crystal  symmetry  case  theory  remark  specific surface energy [J/m²]
PrCo2As2  I4/mmm  (102) surface  r2SCAN meta-GGA  -  1.03
(11-1) Sc3AgN surface  C2/c  -  r2SCAN meta-GGA  -  1.44
Pb2ZnO2Cl2  C2/m  (001) surface  r2SCAN+rVV10  -  0.21
PrIrI  P-3m1  (0001) surface  r2SCAN+rVV10  -  0.11
C4S6  P21/c  (012) surface  r2SCAN+rVV10  -  0.22
WSe7F48  R-3  (10-17) surface  r2SCAN+rVV10  -  0.11
(116) TmCu2Ge2 surface  I4/mmm  -  r2SCAN meta-GGA  -  1.21
(100) InAsTe3 surface  C2/m  -  r2SCAN meta-GGA  -  0.08
2H-WS2  P63/mmc  (0001) surface  r2SCAN+D4  -  0.17
Bi2Mo3O12  P21/c  (001) surface  r2SCAN meta-GGA  -  0.38
(112) Li2BaGeO4 surface  I-42m  -  r2SCAN+rVV10  -  0.98
(02-3) Nd8Cr7RuO24 surface  P-1  -  r2SCAN+U  -  1.58
Sc4As3Se  Cmmm  (201) surface  r2SCAN+rVV10  -  0.84
In2GeSe  I-42d  (211) surface  r2SCAN+rVV10  -  0.65
(01-12) LiPr2Zn16 surface  R3m  -  r2SCAN meta-GGA  -  1.22
(110) Ti3Zn3N surface  Fd-3m  -  r2SCAN meta-GGA  -  2.04
(0001) Co3Si surface  P63/mmc  no spin  r2SCAN meta-GGA  -  2.45
(11-21) Mg4CdTe5 surface  P3m1  -  r2SCAN meta-GGA  -  0.38
(101) TaMo4Si3 surface  I4/mcm  -  r2SCAN meta-GGA  -  2.28
(0001) LiCo4O8 surface  R-3m  -  r2SCAN meta-GGA  may be polar  0.35
(001) PdAg3 surface  I4/mmm  -  r2SCAN meta-GGA  -  1.19
(0001) Ta3Fe8Al surface  P3m1  -  r2SCAN meta-GGA  -  2.37
(0001) Sr2NiGa surface  R3m  no spin  r2SCAN meta-GGA  -  0.30
(001) CaZr3N4 surface  I4/mmm  -  r2SCAN+rVV10  -  1.58